According to DFT-PBEsol, O4 Si1 Ti1 in F-43m has a computed maximum bandgap in the neighbourhood of the Fermi energy of 4.136 eV and a computed energy of the lowest unoccupied state relative to the highest occupied state of 4.136 eV.